Calculated properties

a-InZnO (In:Zn = 1:5), O atom (bonded to 4 Zn; 3.05 Å from the defect) at an O vacancy holding one H (charge -1; as H on metal; the missing O was bonded to 1 In and 3 Zn; nearest metals Zn at 1.9 Å, Zn at 2.0 Å, Zn at 2.1 Å, In at 2.6 Å and Zn at 3.1 Å) | r2SCAN (remark: such values missed their lab check; a learned potential made the glass; metals trap two of the electrons, and in HSE06 such forms are almost never as stable as charge +1) | ¹⁷O quadrupole coupling C_Q (eQV_zz/h): -1.81 MHz | η_Q: 0.63
amorphous In-Ga-Zn-O (In:Ga:Zn = 2:1:2), metal with a share of the trapped electrons at interstitial H (charge -1; with two electrons trapped on metals) | r2SCAN (remark: such values missed their lab check; a learned potential made the glass; most sites may ionize in a larger cell; most sites include a lasting rearrangement of the glass; most sites are probably less stable than at charge +1) | mean absolute ⁶⁷Zn quadrupolar coupling constant C_Q over 13 sites where that atom is Zn: 20.9 MHz | smallest absolute ⁶⁷Zn NQCC (C_Q) of 13 sites with Zn in that position: 11.4 MHz | unsigned ⁶⁷Zn QCC (C_Q), max. over 13 Zn sites: 31.6 MHz | 1σ variation over 13 Zn sites in the unsigned ⁶⁷Zn NMR quadrupolar coupling C_Q: 6.1 MHz